Simulation summary

| Compound | Symmetry | Theory | Result |
|---|---|---|---|
| BaIr2Sn5 | Immm | LDA | DOS near E_F (about ±0.2 eV) 0.412 states/eV per atom |
| RuNi3 | #221 | PBEsol | VRH Poisson's ratio 0.315; v_L (polycrystal) 6.260 km/s; transverse wave speed c_T in a polycrystalline solid 3.252 km/s; Debye temperature (elastic) 485.1 K |